B4 MgSe, substitutional Ga impurity at the Mg site (Ga_{Mg}), 1 of 24 replaced; WC (remark: doubtful: the moment doesn't fit the electron count, so bands are partly filled on this k-mesh); M_tot per cell: 0.750 Bohr magnetons; largest local spin magnetic moment μ_spin: 0.203 Bohr magnetons
Mg₄Sn₃Ge₃O₁₆ (P3m1, No. 156), neutral Mg vacancy defect (v_{Mg}) (site 2 of 4), relative to the pure elements, supercell of 26 atoms; MACE-MPA-0 (machine-learned potential); formation energy E_f: 9.2 eV
InAl2Ga2Sb5 (Imm2); HSE06; effective mass of electrons: 0.06 m_0
RbScTe₂ (P6₃/mmc, No. 194), (11-20) face, 8.5 Å thick; r²SCAN; electron affinity: 2.9 eV
KRb3Ge2I8 (Amm2); PET-MAD-S 1.6+D3(BJ) (machine-learned potential) (remark: doubtful: the cell and its end members may not have kept one structure); mixing energy relative to Rb₂GeI₄ and K₂GeI₄ in the I4/mmm structure: 0.679 meV per atom
La₂Ti₂SiO₉ (C2/m, No. 12), substitutional Bi impurity at the Ti site (Bi_{Ti}) (site 1 of 2), 1 of 4 replaced; mTASK (remark: doubtful); M_tot per cell: 0.500 Bohr magnetons; largest local spin magnetic moment μ_spin: 0.107 Bohr magnetons
Cr₂MoCo₅ (Cmmm, No. 65); PBEsol; average DOS within approximately ±0.4 eV of the Fermi level: 1.312 states/eV per atom; G_Hill: 137.0 GPa; aggregate Young's modulus Y (VRH): 354.3 GPa; largest normal-mode wavenumber at the simulation cell's Brillouin-zone center: 291.0 1/cm; VRH Poisson's ratio: 0.293; isotropic aggregate VP: 7.037 km/s
CoPt₂Ni (Pmm2, No. 25); EAM (force field) (remark: without LO-TO splitting); maximum zone-center phonon frequency (no LO-TO splitting): 252 1/cm
Zr₇TaC₄N₄ (Pm, No. 6), neutral O in an interstitial position (Oᵢ), cell size N_atoms = 32; r²SCAN; maximum host-atom displacement Δr_max: 0.292 Å
BaAg₂SnSe₂STe (P1, No. 1); HSE06 (remark: doubtful: it includes the strain energy of another functional's geometry); mixing energy relative to BaAg₂SnSe₃Te and BaAg₂SnS₃Te in the P1 structure: 1.258 meV per atom
VPd₁₁ (Cmmm, No. 65), (010) face, 11.6 Å thick; HSEsol; theoretical energy gap: 0.0 eV
VPd2NiGe2 (P21/m), (001) surface, 7.2 Å film; PBEsol; E_vac − EF: 4.5 eV